Simulation summary

compound & symmetry & functional & lattice thermal conductivity in its best direction at 300 K by the Boltzmann equation in HSE06 [W/(m K)] \\
\hline
CuGaSnS$_4$ & #82 & DFT-HSE06 & 11.83 \\